[rev-vdW-DF2] ZnSn₃O₄ (space group P4mm): E_form = -1.4 eV/atom
[DFT-PBEsol] ScPO4 (space group P6222): E_form = -2.9 eV/atom
[vdW-DF-cx] YTiTaO₆ (space group P3̄1c): E_form = -3.5 eV/atom
[DFT-r2SCAN] K₂Cd₂STeSe (space group Cm) (remark: doubtful: it includes the strain energy of another functional's geometry): E_form = -1.0 eV/atom
[DFT-PBEsol] Ni₂Fe₂Co₂Pd (space group Pm), Pm atomic arrangement with 46% mixed pairs: E_form = 0.1 eV/atom
[SevenNet-l3i5 (machine-learned potential)] MnFe₂Al₃ (space group P4/mmm): E_form = -0.4 eV/atom
[RPA@r2SCAN] B₄PBiSb₂ (space group Pmm2): E_form = 0.3 eV/atom
[rev-vdW-DF2] TaIr₃ (space group I4/mmm) (remark: doubtful: it includes the strain energy of another functional's geometry): E_form = -0.6 eV/atom
[TM] Ag₁₂In₃Sn (space group P4/mmm): E_form = -0.1 eV/atom
[DFT-HSE06] LaHfBiO₆ (space group P312): E_form = -2.6 eV/atom
[PET-MAD-S 1.6 (machine-learned potential)] TiMo₃Se₆Te₂ (space group Cm) (remark: doubtful: it includes the strain energy of another functional's geometry): E_form = -0.7 eV/atom
[TM] NbWRu₂Rh₂ (space group Imm2) (remark: doubtful: it includes the strain energy of another functional's geometry): E_form = 0.1 eV/atom
[DFT-PBEsol] MgGeO₃ (space group R3), R3 atomic arrangement with 88% mixed pairs: E_form = -2.2 eV/atom [experiment: MgGeO3 (phase not stated): formation enthalpy = -1208.3 kJ/mol (298 K)]
[DFT-r2SCAN] Ti₂CoNiSi₄ (space group Pm): E_form = -0.6 eV/atom
[SevenNet-l3i5 (machine-learned potential)] Rb2CaSe2O8 (space group R-3m): E_form = -1.5 eV/atom
[DFT-PBEsol] Zr2Ti2C3 (space group C2/m): E_form = -0.9 eV/atom
[DFT-HSE06] BaAu2GeS2Se2 (space group P21212): E_form = -0.8 eV/atom
[MACE-MPA-0 (machine-learned potential)] GeZr₆C₆Sn (space group R3m): E_form = -0.1 eV/atom
[DFT-r2SCAN] Sr₂CPNIBr (space group Pm): E_form = -1.4 eV/atom
[MACE-MPA-0 (machine-learned potential)] Ag₂PdAu₉ (space group C2/m): E_form = -0.1 eV/atom
[DFT (LDA)] Y₆ScGaN₈ (space group P2/m) (remark: doubtful: it includes the strain energy of another functional's geometry): E_form = -1.8 eV/atom
[DFT-HSE06] LiZn₂AlSe₄ (space group I4̄): E_form = -1.0 eV/atom
[DFT (LDA)] Hf₂SnS₃Se₃ (space group P3m1) (remark: doubtful: it includes the strain energy of another functional's geometry): E_form = -1.2 eV/atom
[DFT-PBEsol] SrPb₃Po₄ (space group Pm3̄m): E_form = -0.5 eV/atom
[DFT-PBEsol] Y₃AsS (space group P2₁/m): E_form = -1.5 eV/atom
[DFT-r2SCAN] MgAgPt3Si (space group R3m): E_form = -0.6 eV/atom
[rev-vdW-DF2] Al₂B₅N₄P₃ (space group R3m): E_form = -0.5 eV/atom
[DFT-r2SCAN] Pb4SSe2Te (space group R3m), R3m order with 30% unlike pairs: E_form = -0.6 eV/atom
[vdW-DF2] In₂Si₄O₁₁ (space group P1̄) (remark: doubtful: it includes the strain energy of another functional's geometry): E_form = -2.3 eV/atom
[DFT-PBEsol] Ta2WCo5 (space group Pmmm): E_form = -0.1 eV/atom
[DFT-PBEsol] Sc₂Sb₂STe₅, 2D sheet: E_form = -0.7 eV/atom
[AM05] Cs₂LiCrF₆ (space group P3̄m1) (remark: doubtful: it includes the strain energy of another functional's geometry): E_form = -2.7 eV/atom